Simulation summary

According to DFT-HSE06, Hf2Fe5GeB2 (P4/mbm, #127) has a calculated energy band gap of 0.00 eV.